| Compound | Case | Theory | Remark | Result |
|---|---|---|---|---|
| bare W(110) | MoCl5 adsorbed on a full inhibitor layer of pinacolborane (bound by HBpin → BC6H12O2* + ½ H2; 2.7 per nm²), less one molecule per cell,, 1.48 nm² cell, gas at 10 Pa | transition-state theory on rev-vdW-DF2//r2SCAN+rVV10 | not checked against measurements; with estimated vibrations | log10 of the fractional coverage of physisorbed or chemisorbed intact molecules in equilibrium with the gas at 400 °C, not counting reactions 0.0 |
| bare TiN(100) | reaction Ru(tmm)(CO)3 → Ru(tmm)(CO)2* + CO* (Ru(tmm)(CO)3 = tricarbonyl(trimethylenemethane)ruthenium) at a full inhibitor layer of 1-hexyne (bound by BuCCH → C6H9* + ½ H2; 5.6 per nm²), less one molecule per cell,, 1.78 nm² cell | r2SCAN+rVV10 | not checked against measurements; from a constrained structure, not a true saddle; the top may be a constrained point on the way into the layer | apparent activation energy relative to the separated reactants -0.03 eV; increase in TS energy caused by the inhibitor, relative to the uninhibited surface, each at its best site 0.74 eV |
| α-cristobalite SiO2(101) with 4.9 single silanols per nm² | reaction O-H* + MoCl5 → O-MoCl4* + HCl at a full inhibitor layer of (dimethylamino)trimethylsilane (bound by SiMe3(NMe2) + H* → SiC3H9* + C2H7N; 2.5 per nm²), less one molecule per cell,, 1.63 nm² cell, gas at 10 Pa | transition-state theory on HSE06-D3(BJ)//r2SCAN+rVV10 | not checked against measurements; an unconfirmed saddle; with estimated vibrations | Arrhenius activation energy for reaction from the adsorbed state (400 °C) 0.49 eV; log10 of the forward rate constant from the adsorbed state (s⁻¹) at 400 °C 7.1; log10 of the reverse rate constant in s⁻¹ at 400 °C 10.2; lg of the reactive collision probability at the surface at 400 °C -3.7 |
| a-HfO2 slab with 6.7 surface OH per nm² | tris(cyclopentadienyl)lanthanum adsorbed, surface cell area 1.19 nm², p = 10 Pa | transition-state theory on optB88-vdW//r2SCAN+rVV10 | not checked against measurements; one patch of a glass that a learned potential made | log10 of the fractional coverage of physisorbed or chemisorbed intact molecules in equilibrium with the gas at 250 °C, not counting reactions -0.1 |
| clean (0001) surface of ruthenium | methoxo(methyl)bis(methylcyclopentadienyl)hafnium adsorbed, surface cell area 1.01 nm² | r2SCAN+rVV10 | crowded by its periodic images; the adsorbed molecule has a nearly broken bond | adsorption entropy from harmonic vibrational frequencies at 250 °C and 1 bar -261 J/(mol K) |
| Si0.5Ge0.5(100)-(2×1), with one H on each dimer atom | reaction Si-H* + MoOCl4 → Si-Cl* + MoHOCl3, 1.22 nm² cell, gas at 10 Pa | transition-state theory on rev-vdW-DF2//r2SCAN+rVV10 | this method missed its lab check on sticking probabilities; a higher saddle may lie on the way; a lower path may exist; an electron probably moves on adsorption; one random arrangement of the alloy | log10 of the forward rate constant from the adsorbed state (s⁻¹) at 250 °C 3.8 |
| bare Mo(110) | reaction [C2H5S]* + Mo(CO)6 → [C2H5S]Mo(CO)5* + CO at a full inhibitor layer of diethyl sulfide (bound by Et2S → C2H5S* + C2H5*; 2.6 per nm²), 1.54 nm² cell, gas at 10 Pa | transition-state theory on r2SCAN+rVV10 | not checked against measurements; from a constrained structure, not a true saddle; with estimated vibrations | Arrhenius activation energy for reaction from the adsorbed state (250 °C) 0.80 eV; base-10 logarithm of the Arrhenius A factor for reaction from the adsorbed precursor state in s⁻¹ at 250 °C 9.0; log10 of the forward rate constant from the adsorbed state (s⁻¹) at 250 °C 1.3; log10 of the reverse rate constant in s⁻¹ at 250 °C 9.5; lg of the reactive collision probability at the surface at 250 °C -11.5 |
| bare Cu(110) | reaction [C4H9S]* + HfCl4 → Cl* + [C4H9S]HfCl3 at a full inhibitor layer of butanethiol (bound by BuSH → C4H9S* + ½ H2; 5.6 per nm²), less one molecule per cell,, 1.08 nm² cell, gas at 10 Pa | transition-state theory on rev-vdW-DF2//r2SCAN+rVV10 | not checked against measurements; from a constrained structure, not a true saddle; the products lie above the transition state; the separated products may be too high; the top may be a constrained point on the way into the layer; with estimated vibrations | log10(r_net / s⁻¹) per site at 150 °C, competing reactions neglected -4.9; log10(r_net / s⁻¹) per site at 250 °C, competing reactions neglected -3.9; log10(r_net / s⁻¹) per site at 350 °C, competing reactions neglected -3.3 |